A (010)-cut slab of LaNi₂Zn₅ (slab thickness of about 7 Å, indexed in the ordered cell, Zn atoms nearest the surface replaced with Hg) was studied in r2SCAN meta-GGA, where its WF equals 3.9 eV. the CePPd (112̄0) surface [No. 194] (d_slab = 4.1 Å) was studied in r2SCAN meta-GGA, where its net spin moment equals 0.3 μ_B/atom. A (110)-cut slab of AlMnPt₂ (about 12 Å thick, with indium in place of the outermost aluminum) was studied in DFT-LDA, where its density of states within about 0.2 eV of the Fermi energy equals 0.466 states/eV per atom, its spin polarisation of the electronic states near the Fermi level equals -20.80 % and its maximum spin magnetic moment on a single atom equals 4.184 μB. Within r²SCAN+D3(BJ), a sheet of GaS [C2/m] (1 layer) is found to have an EA of 3.3 eV.